HISS predicts that the (0001) face of Pt₃Pd intermetallic (P6₃/mmc) (7.0 Å thin film) (remark: doubtful: it includes the strain energy of another functional's geometry) has a surface energy of 1.37 J/m2.

PBEsol+SOC gives the (001) face of NpS₂ (neptunium sulfide) (P4/nmm) (22.4 Å thin film) a surface energy of 0.61 J/m2.

HSE06 gives Cd_La in Ba₂LaTaO₆ (barium lanthanum tantalum oxide) (R-3) (site fraction 1/4) (remark: doubtful) a net spin moment of the cell of 1 μB.

HSE06 gives Zr₈Rh intermetallic (I4/mmm) a formation energy of -0.09 eV/atom.

HSEsol+SOC gives α-WP₂ a density of states within about 0.4 eV of the Fermi level of 0.197 states/eV per atom.

SCAN+rVV10 gives BiSb₂As₅Te₆ (Pm) (remark: doubtful: it relaxed to a cell whose proportions differ from the given one's by over 8%) an energy of mixing from Bi3As5Te6 and Sb3As5Te6 in the Pm structure of 1.128 meV/atom.

HSE06 predicts that the (10-11) face of CaMg₆Zn₆ intermetallic (P6/mmm) (12.6 Å thin film) has a work function of 3.83 eV.

HSE06 predicts that an ultrathin sheet of YI₃ (yttrium iodide) has a lattice constant a of 7.672 Å and a height between the outermost atoms of 3.510 Å.